Computed values

[r2SCAN on HSE06 geometries] wurtzite AlN (P63mc), Ge on Al's site next to Zr on Al's site, charge -1, spin 1/2, about Cs symmetry, nucleus: Al with 4 N at 1.88 to 1.90 Å, 5.3 Å from the atom with the most spin, mean of 2 alike (remark: the isotropic part lacks core polarization): ²⁷Al Fermi contact coupling A_iso = 9.43 MHz, b(²⁷Al) = (A_∥ − A_iso)/2 = 0.65 MHz
[PBEsol on HSE06 geometries] alpha-Al2O3 (R-3c), La on Al's site next to interstitial Cu, charge 0, spin 1/2, about C1 symmetry, nucleus: Al with 5 O at 1.81 to 1.99 Å and 1 Cu at 2.17 Å, 2.17 Å from the atom with the most spin (remark: this charge is never the stable one; the isotropic part lacks core polarization): ²⁷Al Fermi contact coupling A_iso = 431 MHz, b(²⁷Al) = (A_∥ − A_iso)/2 = 19.2 MHz